Computed values

## Mg$_3$Zn$_{15}$Ge$_2$F$_{40}$ (#6)
hybrid DFT (HSE06) results
formation energy: -2.6 eV per atom

## HfSn$_2$O$_4$ (#135), N$_{O}$
r2SCAN, against HSE06's band edges results
defect's acceptor level, above the valence-band top: 0.80 eV
depth of N's deepest level: 0.80 eV

## α-silver gallate, (01$\bar{1}$2) surface
DFT (r2SCAN) results
ionization potential: 5.5 eV

## Rh$_3$ZnGeTe (#129)
DFT (r2SCAN) results
volume: 17 Å³ per atom

## ZnRuN$_2$ (#122)
DFT (r2SCAN) results
shear modulus: 66 GPa
Young's modulus: 176 GPa

## MgNbO$_3$ (#2)
DFT (r2SCAN) results
net magnetic moment: 0.0 μB per atom

## Sc$_2$N (#166)
DFT (r2SCAN) results
density: 3.60 g/cm³
energy above competing phases: 49 meV/atom
cohesive energy: 5.70 eV/atom
states at Fermi level: 0.74 per eV per atom

## CsRbPt (#194), (21$\bar{3}$1) surface
r2SCAN+rVV10 results
surface energy: 0.4 J/m²

## Si4CS6 (F-43m)
r2SCAN+rVV10 results
formation energy: -0.5 eV per atom

## BaReF$_6$ (#166)
DFT (r2SCAN) results
remark: the magnetic order is undecided
largest atomic moment: 1.47 μB
magnetisation: 0.29 T
lead of parallel spins over the best other order: 0.0 meV per magnetic atom

## Zr2S (P63/mmc), (0001) surface
r2SCAN+rVV10 results
work function: 4.9 eV

## dihafnium nitride (#58), (210) surface
DFT (r2SCAN) results
surface energy: 2.0 J/m²

## Tl2Nb4O11 (C2), (100) surface, against: water
HSE06, as a correction to r2SCAN+rVV10 results
ionisation energy by HSE06: 6.40 eV
electron affinity by HSE06: 3.41 eV

## MnSb2O6 (P321), neutral O vacancy, O-rich
r2SCAN+U results
formation energy: 3.7 eV

## CaV$_3$O$_8$ (#12)
hybrid DFT (HSE06) results
formation energy: -2.6 eV per atom

## AcNi$_2$Sb$_2$ (#129), (100) surface, non-spin-polarized
DFT (r2SCAN) results
work function: 3.8 eV

## Ba$_2$IrO$_6$ (#225)
DFT (r2SCAN) results
largest atomic moment: 0.30 μB
magnetisation: 0.07 T
size of the spin polarisation at Fermi level: 62 %
lead of parallel spins over the best other order: 7 meV per magnetic atom

## BeSi$_3$As$_2$ (#115), (100) surface
DFT (r2SCAN) results
remark: may be polar
surface energy: 1.3 J/m²

## LaTiF$_7$ (#4)
derived from HSE06, and from the study of self-trapping (r2SCAN, with the carrier's self-interaction removed), with any spin-orbit correction results
calculated band gap, with any spin-orbit shift, less the depth of the self-trapped electron's level: 3.83 eV

## Pa$_3$Ge (#86)
DFT (r2SCAN) results
density: 13.29 g/cm³
energy above competing phases: 127 meV/atom
cohesive energy: 5.97 eV/atom
states at Fermi level: 1.86 per eV per atom

## Ag$_{10}$Te (#129)
r2SCAN+rVV10 results
shear modulus: 22 GPa
Young's modulus: 62 GPa

## NpHO (#166)
DFT (r2SCAN) results
formation energy: -2.2 eV per atom

## CuSe$_2$O$_6$ (#9)
r2SCAN+U+rVV10 results
formation energy: -0.7 eV per atom

## Co4Ge3Sb6Se3 (R-3)
r2SCAN+rVV10 results
calculated least direct gap: 0.68 eV